Ni3AgAs3 (Imma); r2SCAN+rVV10; E_form: -0.23 eV atom⁻¹
Cs7LiGe8 (Pa-3); r²SCAN; E_form: -0.34 eV atom⁻¹